{"formula": "CuO", "sg": "Fm-3m", "xc": "LDA+U", "bulk modulus [GPa]": 227}
{"formula": "Ga4MnRu3", "sg": "P4/mmm", "xc": "PET-OMat-S (machine-learned potential)", "bulk modulus [GPa]": 147}
{"formula": "Co2FeNi", "sg": "P4/mmm", "case": "fixed WCo2Ni cell", "xc": "r2SCAN meta-GGA", "bulk modulus [GPa]": 166}
{"formula": "Pb3P4", "sg": "P-43m", "xc": "r2SCAN meta-GGA", "bulk modulus [GPa]": 35}
{"formula": "AlHf2Zn", "sg": "Pmmm", "xc": "HSE12", "bulk modulus [GPa]": 112}
{"formula": "AgPtRu6", "sg": "P2/m", "case": "fixed CoAgRu6 cell", "xc": "DFT (PBEsol)", "bulk modulus [GPa]": 348}
{"formula": "GaSc3", "sg": "Immm", "xc": "SevenNet-0 (machine-learned potential)", "bulk modulus [GPa]": 62}
{"formula": "BiISe", "sg": "P2_1/m", "xc": "DFT-LDA", "remark": "doubtful: it relaxed to a cell whose proportions differ from the given one's by over 8%", "bulk modulus [GPa]": 26}
{"formula": "CoPd", "sg": "Pmma", "case": "external pressure of 20 GPa", "xc": "DFT (PBEsol)", "bulk modulus [GPa]": 308}
{"formula": "tetragonal CaO4W", "experiment": "bulk modulus = 78 GPa", "xc": "r2SCAN meta-GGA", "bulk modulus [GPa]": 85}
{"formula": "RuGaF6", "sg": "R-3", "xc": "r2SCAN meta-GGA", "bulk modulus [GPa]": 48}
{"formula": "Ag2AlHgSc4", "sg": "R-3m", "xc": "DFT (PBEsol)", "bulk modulus [GPa]": 89}
{"formula": "CaRb2Se4Sn2", "sg": "C2/m", "xc": "PET-OMat-S (machine-learned potential)", "bulk modulus [GPa]": 20}
{"formula": "NNbRu", "sg": "P4/nmm", "xc": "BEEF-vdW", "bulk modulus [GPa]": 270}
{"formula": "hexagonal-diamond Ge", "experiment": "Ge (diamond structure, Fd-3m): bulk modulus = 74.9 GPa (295 K)", "xc": "r2SCAN meta-GGA", "bulk modulus [GPa]": 72}
{"formula": "AsHRb2Sn", "sg": "P2_1/m", "xc": "r2SCAN meta-GGA", "bulk modulus [GPa]": 19}
{"formula": "Se2Zr", "sg": "R-3m", "xc": "PET-OMat-S+D3(BJ) (machine-learned potential)", "bulk modulus [GPa]": 37}
{"formula": "BiGeIn", "sg": "Cm", "case": "fixed InGeSb cell", "xc": "r2SCAN meta-GGA", "bulk modulus [GPa]": 63}
{"formula": "Mo8TaW2", "sg": "C2/m", "xc": "EAM (force field)", "bulk modulus [GPa]": 280}
{"formula": "GaMgZn", "sg": "P6_3/mmc", "xc": "HSE06 hybrid DFT", "bulk modulus [GPa]": 57}
{"formula": "La3LuMg4", "sg": "P4/mmm", "xc": "SevenNet-l3i5 (machine-learned potential)", "bulk modulus [GPa]": 38}
{"formula": "ScTi2B6", "sg": "P6/mmm", "xc": "DFT (PBEsol)", "bulk modulus [GPa]": 242}
{"formula": "CaFe4Ge4La", "sg": "P4/mmm", "xc": "MACE-MPA-0 (machine-learned potential)", "remark": "doubtful: it relaxed to a cell whose proportions differ from the given one's by over 8%", "bulk modulus [GPa]": 74}
{"formula": "Co2LiSc4", "sg": "R-3m", "xc": "r2SCAN meta-GGA", "remark": "doubtful: it relaxed to a cell whose proportions differ from the given one's by over 8%", "bulk modulus [GPa]": 79}
{"formula": "AlPtRh3", "sg": "Imm2", "xc": "r2SCAN meta-GGA", "bulk modulus [GPa]": 245}
{"formula": "MnCoB2", "sg": "Pmc21", "case": "at 6 GPa", "xc": "MACE-MPA-0 (machine-learned potential)", "bulk modulus [GPa]": 260}
{"formula": "AsO6SrV", "sg": "P312", "xc": "PET-MAD-S 1.6 (machine-learned potential)", "bulk modulus [GPa]": 118}
{"formula": "HfTa3Nb4", "sg": "I4/mmm", "xc": "PET-OMat-S (machine-learned potential)", "bulk modulus [GPa]": 158}
{"formula": "FeGaRu2", "sg": "Fm-3m", "case": "external pressure of 6 GPa", "xc": "DFT (PBEsol)", "bulk modulus [GPa]": 272}
{"formula": "Mo2IrAg2Pt3", "sg": "Pmm2", "case": "on the lattice of Mo2IrCo2Pt3", "xc": "PET-OMat-S (machine-learned potential)", "bulk modulus [GPa]": 348}
{"formula": "Mn2Sn2Yb", "sg": "I4/mmm", "xc": "MACE-MPA-0 (machine-learned potential)", "remark": "not the ground state", "bulk modulus [GPa]": 36}
{"formula": "Fe5GaSn2", "sg": "I4/mmm", "xc": "DFT (PBEsol)", "bulk modulus [GPa]": 155}